Computed values

Sc$_{2}$NCl$_{2}$ (space group P$\bar{3}$m1, trigonal) by rev-vdW-DF2 -> cell volume per atom 17.0 Å3/atom
La5IrSe4 (space group I4/mmm) by Meep, on r²SCAN -> polarization extinction ratio (PER) of the wire grid at 365 nm 14.3 dB, transmission of the wire grid at 365 nm 71 %
Mg$_{3}$CdS$_{4}$ (space group P$\bar{4}$3m, cubic) by derived from AMSET without the carriers' screening of phonons (r²SCAN's bands fitted to HSE06's, with spin-orbit coupling), and from the phonons' Boltzmann equation (r²SCAN) -> ZT_max (p-type, T = 900 K, κ$_{ph}$ scaled from 300 K) 0.212
Sc$_{3}$ZnGa$_{3}$ (space group C2/m, monoclinic) by DFT-r2SCAN -> rigidity modulus 58 GPa, modulus of elasticity 142 GPa
Zn$_{4}$MnSe$_{4}$S (space group Imm2, orthorhombic) by Boltzmann equation in the hybrid HSE06 -> proportion of lattice thermal conductivity due to interband phonon tunnelling at 300 K (Boltzmann transport, HSE06) 1.62 %, average fractional linewidth Γ/ω at T = 300 K from the HSE06 phonon BTE 1.17 %
YPd2In4 (space group P4/mmm) by DFT-r2SCAN -> cell volume per atom 21.7 Å3/atom
Sr$_{2}$Mn$_{2}$O$_{5}$ (space group Pbam, orthorhombic), start: r²SCAN by DFT (r²SCAN) -> band gap of the r2SCAN starting point for G0W0 1.65 eV
CuCd$_{2}$AlSe$_{2}$S$_{2}$ (space group Cm, monoclinic) by r²SCAN+rVV10 -> phononic thermal conductivity κ$_{ph}$ parallel to the crystallographic a axis at 300 K from the BTE at the r2SCAN level 1.42 W m⁻¹ K⁻¹, lattice thermal cond. κ$_{latt}$ ∥ b (T = 300 K, r2SCAN, Boltzmann eq.) 3.65 W m⁻¹ K⁻¹, c-axis lattice thermal conductivity at 300 K from the Boltzmann transport equation with r2SCAN 1.19 W m⁻¹ K⁻¹, MFP below which phonons contribute 50% of κ$_{lat}$ at 300 K (r²SCAN, BTE) 19.8 nm, isotopically pure average lattice thermal conductivity at 300 K (r2SCAN, BTE) 2.24 W m⁻¹ K⁻¹, fractional four-phonon contribution to the inverse lifetime of heat-carrying phonons at 300 K from Boltzmann transport theory at the r2SCAN level 26.1 %
Nb$_{3}$Pd (space group Cmmm, orthorhombic) by DFT-r2SCAN -> cell volume per atom 17.1 Å3/atom
LiCu6 (space group R-3), (0001) surface by DFT-r2SCAN -> surface energy γ 1.38 J/m^2
hexagonal Li$_{2}$O$_{2}$, temperature: 300 by DFT-HSE06 -> lattice part of the thermal conductivity parallel to c at 300 K (Boltzmann transport theory, HSE06 hybrid DFT) 4.41 W m⁻¹ K⁻¹
LiZrIn$_{6}$(201) (space group P4/mmm, tetragonal) by DFT-r2SCAN -> work function φ 4.06 eV
Ba$_{2}$ZnAs$_{2}$ (space group Ibam, orthorhombic) by an independent-particle absorption spectrum (r²SCAN, shifted to HSE06's gap) -> theoretical maximum solar cell efficiency for a film 50 nm thick 13.7 %, calculated optical absorption edge minus bandgap 0.22 eV
K$_{4}$ZnBi$_{2}$(0001) (space group R$\bar{3}$m, rhombohedral) by r²SCAN+rVV10 -> ionization energy 2.75 eV
SrMg$_{5}$Al$_{2}$(110) (space group Immm, orthorhombic) by DFT-r2SCAN -> work function φ 3.01 eV
Sr$_{2}$Ag$_{5}$ScS$_{6}$ (space group C2/m, monoclinic) by AMSET (on r²SCAN's bands) -> electron mobility in the photodiode 17.3 cm²/(V s), μ$_{p}$ in the photodiode 10.3 cm²/(V s)
Ta2BC (space group Cmcm) by DFT-PBEsol -> calculated band gap E$_{g}$ 0.00 eV
Rb$_{3}$GaO$_{3}$ (space group C2/m, monoclinic) by r²SCANh -> high-frequency dielectric constant 2.81, frequency of the softest optical mode at the Brillouin-zone center 45 cm-1, highest Γ-point phonon frequency including LO–TO splitting 656 cm-1
Hf3Ni3Sb4 (space group I-43d) by a fit to the RPA's screening (on r²SCAN's bands) -> reciprocal screening length 1.40 Å⁻¹
Rb$_{3}$AuSn$_{4}$(100) (space group Pmmn, orthorhombic) by r²SCAN+rVV10 -> surface energy γ 0.34 J/m^2
In4Se3S (space group P63mc) by r²SCAN+rVV10 -> phononic thermal conductivity κ$_{ph}$ parallel to the crystallographic a axis at 300 K from the BTE at the r2SCAN level 11.09 W m⁻¹ K⁻¹, lattice thermal cond. κ$_{latt}$ ∥ b (T = 300 K, r2SCAN, Boltzmann eq.) 11.09 W m⁻¹ K⁻¹, c-axis lattice thermal conductivity at 300 K from the Boltzmann transport equation with r2SCAN 0.85 W m⁻¹ K⁻¹, MFP below which phonons contribute 50% of κ$_{lat}$ at 300 K (r²SCAN, BTE) 79.9 nm, isotopically pure average lattice thermal conductivity at 300 K (r2SCAN, BTE) 7.82 W m⁻¹ K⁻¹, fractional four-phonon contribution to the inverse lifetime of heat-carrying phonons at 300 K from Boltzmann transport theory at the r2SCAN level 15.0 %
Zr$_{4}$AlGe (space group I422, tetragonal) by DFT-r2SCAN -> color coordinate difference a* − b* 1.9
LuCuGe(10$\bar{1}$1) (space group P$\bar{6}$m2, hexagonal) by DFT-r2SCAN -> surface energy γ 1.25 J/m^2
CdZnSn2As4 (space group I-4) by HSE06+D3 -> calculated band gap E$_{g}$ 0.66 eV
chalcopyrite CuAlSe$_{2}$ (space group I$\bar{4}$2d, tetragonal) by Boltzmann equation in the hybrid HSE06 -> proportion of lattice thermal conductivity due to interband phonon tunnelling at 300 K (Boltzmann transport, HSE06) 2.20 %, κ$_{ph}$ anisotropy ratio (max/min, 300 K, HSE06-BTE) 1.12, HSE06 lattice thermal conductivity along the least conductive direction at 300 K 5.18 W m⁻¹ K⁻¹, average fractional linewidth Γ/ω at T = 300 K from the HSE06 phonon BTE 1.96 %, HSE06-BTE ⟨κ$_{l}$⟩ at 300 K 5.39 W m⁻¹ K⁻¹
Ti3Se2S4 (space group C2/m) by r²SCAN+D4 -> cell volume per atom 20.6 Å3/atom
MgNi$_{3}$Si$_{2}$ (space group P6$_{3}$/mmc, hexagonal) by DFT-r2SCAN -> magnetization M 0.00 Bohr magnetons per atom
Na$_{2}$SnS$_{3}$ (space group Cmc2$_{1}$, orthorhombic) by DFT-r2SCAN -> cell volume per atom 27.1 Å3/atom
ZnIn2Se4 (space group I-4) by r²SCAN+rVV10 -> density 5.40 g/cm^3, formation energy with respect to competing phases -20 meV/atom, cohesive energy E$_{c}$ 3.26 eV atom⁻¹; vs experiment: density 5.44 g/cm³ (defect chalcopyrite)
Zr3TaC2N2 (space group R-3m) by r²SCAN with the coupling to phonons -> r2SCAN Sommerfeld coefficient 9.35 mJ/(mol K²)
W$_{2}$N (space group P6$_{3}$/mmc, hexagonal) by r²SCAN+rVV10 -> MFP below which phonons contribute 50% of κ$_{lat}$ at 300 K (r²SCAN, BTE) 143.5 nm, fractional four-phonon contribution to the inverse lifetime of heat-carrying phonons at 300 K from Boltzmann transport theory at the r2SCAN level 8.1 %
NaSrAs (space group P$\bar{6}$2m, hexagonal) by DFT-HSE06 -> formation enthalpy -0.97 eV atom⁻¹